{"compound": "ordered Hf0.5Zr0.25Ti0.25O2", "space_group": "P-42m", "method": "GGA-PBEsol", "remark": "doubtful: the cell and its end members may not have kept one structure", "enthalpy of mixing ΔH_mix from the Pban end members HfZrO4 and HfTiO4 [meV per atom]": -8.059}